Simulation summary

crystal, symmetry, case, theory, remark, volume per atom [Å3/atom]
bismuth metasilicate (Bi2SiO5), No. 36, under biaxial strain of -0.5% in the (100) plane, r2SCAN, -, 13.9
Ga2AlPTe3, Cm, -, SG4, -, 26.8
RhZn2In, No. 119, -, PBEsol, -, 15.1
RuAsSe, No. 14, -, PBEsol, -, 17.3
NaIF2, No. 194, -, PBEsol, -, 20.8
Sr4Ti3O10, No. 139, under biaxial strain of +0.5% in the (001) plane, AM05, -, 12.6
NaLaTi2O6, R3, -, MS1, doubtful, 11.6
Zn2Hg4Se5Te, No. 156, under biaxial strain of +3% in the (10-10) plane, PBEsol, -, 28.3
HfTiP, No. 129, -, HSE06, -, 15.9
Ti3ZnAl2, No. 65, -, PBEsol, -, 15.4
ordered InP0.2Sb0.8, No. 82, -, r²SCAN+rVV10, -, 32.6
SnTiGe2Te2, No. 99, uniaxial strain ε = +2.4% along [001], PBEsol, -, 22.1
LiBa2AgP2, No. 187, -, LDA, -, 24.3
ordered SnBeS0.5Se1.5, No. 156, -, TM, doubtful: the cell isn't fully relaxed, 23.3
ordered AlP0.5Sb0.5, No. 8, -, LDA, -, 24.1
InSc3SeTe5, No. 160, -, LDA, -, 27.1
ordered Sn0.125Si0.875, No. 146, -, r2SCAN, -, 19.7
Cd4BeTe5, No. 160, uniaxial strain ε = +1% along [0001], PBEsol, -, 31.8
K2ZnO2, No. 139, -, r2SCAN, -, 20.1
ordered Hg0.25Zn0.75Te, No. 160, -, r²SCAN+rVV10, -, 29.7
Mg2Cd3S5, R3m, at 0.5 GPa, LDA, -, 23.3
SiSTe, P21/c, -, rVV10, -, 29.3
SbTe, No. 139, -, LDA, -, 30.6
γ-titanium monoaluminide, No. 123, uniaxial strain ε = -2% along [001], optB88-vdW, -, 16.2